Computed values

r2SCAN meta-GGA run on pekovite (SrSi2B2O8) finished: total magnetic moment per atom = 0.00 Bohr magnetons per atom
DFT (PBE) run on F–Si–NH–Si–NH2 dimers at −1% strain finished: E_strain + E_steric = -0.03 eV per dimer, IE = 4.38 eV
DFT (PBE) run on surface with HO–Si(NH)(O)–O–Si–Br dimers at a strain of +2% finished: E_strain + E_steric = 0.43 eV per dimer
HSE06 momentum matrix elements and transition energies run on Sr–O pair in Al18Ga18N36 finished: rate coefficient for radiative electron capture = 2.44 10⁻¹³ cm³/s
rev-vdW-DF2 run on LiSnOBr [P21/m] finished: calculated density = 4.39 g cm⁻³, energy above the convex hull of competing phases = 45 meV per atom
r2SCAN meta-GGA run on Y3Zr7Pt6 [Amm2] finished: total magnetic moment per atom = 0.00 Bohr magnetons per atom
r2SCAN+rVV10 run on monoclinic HgY2Se4 [P2/c] finished: formation enthalpy = -1.61 eV atom⁻¹
r2SCAN meta-GGA run on orthorhombic NbBaAsO5 [Pnma] finished: Wulff-averaged surface energy = 0.49 J/m2, fraction of the Wulff shape covered by the predominant {hkl} family = 54 %, flatness of the minimum-surface-energy crystal shape = 2.44, elongation ratio of the Wulff shape = 1.09, sphericity (Wulff construction) = 0.79, energy of formation of a 5 nm nanocrystal = -2.500 eV atom⁻¹